Task: estimate the GGA-PBEsol result for HfSnO4 in I41/amd, tetragonal (remark: doubtful).
Answer: harmonic mean of the directional hole effective masses 1.087 m₀

Task: estimate the LDA result for MnFeSn4(100) surface in I422, tetragonal (slab thickness = 9.7 Å).
Answer: WF 4.52 eV